With PBEsol on r2SCAN+rVV10 geometries, we obtain for a freestanding (100)-oriented tetragonal HfO<sub>2</sub> (P42/nmc) thin film with a thickness of 5 cation layers (clean slab, indexed to a 3.6 × 3.6 × 5.2 Å bulk cell) (remark: not checked against measurements) a surface energy (mean of both faces) of 1.6 J/m2, an energy relative to the bulk monoclinic (P21/c) phase of 872.5 meV per cation, an energy of the crystal that it was cut from relative to the bulk monoclinic (P21/c) phase of 134.8 meV per cation and a magnitude of the difference between its faces' vacuum levels of 0.00 eV.

Calculations on a free-standing (100) slab of nonpolar orthorhombic (Pbcn) Hf<sub>0.5</sub>Zr<sub>0.5</sub>O<sub>2</sub> with 4 cation layers (indexed with a = 4.9 Å, b = 5.7 Å, c = 5.2 Å, alternating Hf/Zr layers, no adsorbates) with r2SCAN on r2SCAN+rVV10 geometries (remark: not checked against measurements) yield a surface energy (mean of both faces) of 2.0 J/m2, an energy relative to the bulk monoclinic (P21/c) phase of 1047.9 meV per cation, an energy of the crystal that it was cut from relative to the bulk monoclinic (P21/c) phase of 107.4 meV per cation and a magnitude of the difference between its faces' vacuum levels of 0.00 eV.

Calculations on a substrate-free ZrO<sub>2</sub> film 8 cation layers thick, cut parallel to the (-101) plane of the monoclinic P21/c crystal (HCl uptake: 3 per 35 Å² per face) with one-shot HSE06 on r2SCAN+rVV10 orbitals and geometries (remark: not checked against measurements) yield a surface energy (mean of both faces, relative to the crystal and free HCl at 0 K) of -0.2 J/m2, an energy relative to the bulk monoclinic (P21/c) phase and free HCl at 0 K of -60.1 meV per cation and an energy change from the bare film (per HCl taken up, negative if favorable) of -1.167 eV.